DFT results

amorphous W$_{64}$B$_{20}$N$_{16}$ with one added Re atom, relaxed from the largest voids, site-averaged by r²SCAN (remark: not checked against measurements; a learned potential made the glass) -> solution energy (against bulk Re) 0.78 eV